DFT results

La3RuBi in P63/mmc / r2SCAN+rVV10 / volume-normalized absorption cross section of a small nanosphere in water (400–700 nm) 12 μm²/μm³ / volume-normalized absorption cross section of a small nanosphere in water (700–1350 nm) 5.2 μm²/μm³